Calculated properties

Compound	Space group	Functional	Result
BaHg$_{4}$F$_{12}$	Im$\bar{3}$m, No. 229	r²SCAN	plasma frequency 2.63 eV; Fermi-surface rms average of v$_{F}$ 4.22 ×10⁵ m/s; ρλ 30.3 ×10⁻¹⁶ Ω m²
Ba$_{2}$Rh$_{3}$AgBi$_{4}$	P$\bar{4}$m2, No. 115	r²SCAN+rVV10	plasma frequency 3.74 eV; Fermi-surface rms average of v$_{F}$ 4.64 ×10⁵ m/s; ρλ 16.9 ×10⁻¹⁶ Ω m²; smallest principal plasma frequency 2.69 eV; largest principal value of ω$_{p}$ 4.17 eV; ρλ product along the best axis 13.8 ×10⁻¹⁶ Ω m²
Na4Si23	Pm-3n	r²SCAN	plasma frequency 2.46 eV; Fermi-surface rms average of v$_{F}$ 4.08 ×10⁵ m/s; ρλ 35.2 ×10⁻¹⁶ Ω m²
Ca2Pd3Sb4	I4/mmm	r²SCAN	plasma frequency 3.78 eV; Fermi-surface rms average of v$_{F}$ 5.32 ×10⁵ m/s; ρλ 20.2 ×10⁻¹⁶ Ω m²; smallest principal plasma frequency 1.67 eV; largest principal value of ω$_{p}$ 4.47 eV; ρλ product along the best axis 14.7 ×10⁻¹⁶ Ω m²
Cr$_{2}$RhPt	Pmm2, No. 25	r²SCAN	plasma frequency 3.87 eV; Fermi-surface rms average of v$_{F}$ 3.34 ×10⁵ m/s; ρλ 12.0 ×10⁻¹⁶ Ω m²; smallest principal plasma frequency 3.67 eV; largest principal value of ω$_{p}$ 3.99 eV; ρλ product along the best axis 11.4 ×10⁻¹⁶ Ω m²
Sr$_{3}$Mg$_{2}$In	P$\bar{3}$m1, No. 164	r²SCAN	plasma frequency 3.19 eV; Fermi-surface rms average of v$_{F}$ 4.60 ×10⁵ m/s; ρλ 25.0 ×10⁻¹⁶ Ω m²; smallest principal plasma frequency 3.17 eV; largest principal value of ω$_{p}$ 3.22 eV; ρλ product along the best axis 24.6 ×10⁻¹⁶ Ω m²
La3Ag3In	C2/m	r²SCAN	plasma frequency 2.28 eV; Fermi-surface rms average of v$_{F}$ 2.32 ×10⁵ m/s; ρλ 24.3 ×10⁻¹⁶ Ω m²; smallest principal plasma frequency 1.85 eV; largest principal value of ω$_{p}$ 2.87 eV; ρλ product along the best axis 16.2 ×10⁻¹⁶ Ω m²
eta-carbide Mo$_{3}$Ni$_{3}$C	-	r²SCAN	plasma frequency 2.31 eV; Fermi-surface rms average of v$_{F}$ 1.49 ×10⁵ m/s; ρλ 15.2 ×10⁻¹⁶ Ω m²; spin polarisation of the current 11 %